Computed values

## (110) CoFe4NiPt2 surface (P4mm), d_slab = 7.5 Å
DFT-HSE06 results
total magnetic moment per atom: 2.1 μ_B/atom

## (010) Fe5Si surface (Cmmm), d_slab = 17.7 Å
HSEsol results
total magnetic moment per atom: 2.2 μ_B/atom